Computed values

dissociation of SiH₂* into SiH* and H* on Si-terminated hexagonal MoSi₂(10-11)
functional: harmonic transition-state theory on rev-vdW-DF2
remark: this method missed its lab check on barriers; no saddle was found on the path
log10 k_fwd (s⁻¹) at 200 °C: 12.9
log10 k_fwd (s⁻¹) at 300 °C: 13.0
log10 k_fwd (s⁻¹) at 400 °C: 13.1
log10 of the site-normalized backward rate constant in s⁻¹ at unit coverages, 300 °C: 8.6